formula & case & method & remark & result \\
\hline
freestanding (001)-oriented antipolar Pbca HfO₂ thin film with a thickness of 6 cation layers & Miller indices referred to a 10.0 × 5.2 × 5.0 Å cell, under +1.5% biaxial strain, clean surfaces & r2SCAN+rVV10 & not checked against measurements & average bond length in cation layer 1 from the surface (averaged over both surfaces) 2.055 Å; average bond length in cation layer 2 from the surface (averaged over both surfaces) 2.143 Å; average bond length in cation layer 3 from the surface (averaged over both surfaces) 2.146 Å \\
a free-standing (110) film of 10 cation layers cut from rock salt (Fm-3m) MgO & 2×2 cell, with 1 × (O replaced by 2 Cl) on each face per 50 Å² cell & r2SCAN+rVV10 & not checked against measurements & average bond length in cation layer 1 from the surface (averaged over both surfaces) 2.108 Å; average bond length in cation layer 2 from the surface (averaged over both surfaces) 2.054 Å; average bond length in cation layer 3 from the surface (averaged over both surfaces) 2.090 Å; average bond length in cation layer 4 from the surface (averaged over both surfaces) 2.093 Å; average bond length in cation layer 5 from the surface (averaged over both surfaces) 2.093 Å \\